DFT results

* CH₃CHNH adsorbate on Rh(111): rev-vdW-DF2 d(C_ads–Rh_surf), shortest 2.09 Å, d(N_ads–Rh_surf), shortest 2.06 Å, longest C–H bond in the adsorbed species 1.11 Å, carbon–carbon bond length in the adsorbate 1.51 Å, C-N bond length of the adsorbed species 1.44 Å, N-H bond length of the adsorbed species 1.03 Å